r²SCAN+rVV10 predicts that the reaction O-H* + O-ZnMe* → (O)2Zn* + CH4 (later ligand exchange; following O-H* + ZnMe2 → O-ZnMe* + CH4; the grafted Zn is bonded to one O of the surface) on amorphous SiO₂ with 4.1 OH/nm² (1.45 nm² cell) (remark: not checked against measurements; one patch of a glass that a learned potential made) has a reaction energy (to the separated products, at the best site found) of 0.02 eV.